Calculated properties

Compound, Space group, Method, Remark, Calculated direct band gap [eV]
ZnCrO4, "Cmcm, no. 63", hybrid DFT (HSE06), -, 3.34
NaNd2FeO6, P21, r2SCAN+U, 4f levels left out, 1.44